Calculated properties

crystal  space group  method  remark  result
monoclinic V3Ni2Ir  C2/m, #12  r2SCAN  -  average distance between Ir and its 12 nearest neighbours 2.611 Å; average distance between Ni and its 12 nearest neighbours 2.586 Å
RhCo5Ir3  Imm2  PBEsol  doubtful  average distance between Ir and its 12 nearest neighbours 2.561 Å